At the PBE level, AlSc$_{2}$BN$_{4}$ [Cm] shows a mean distance from the Sc site to its 4 nearest neighbours of 2.128 Å.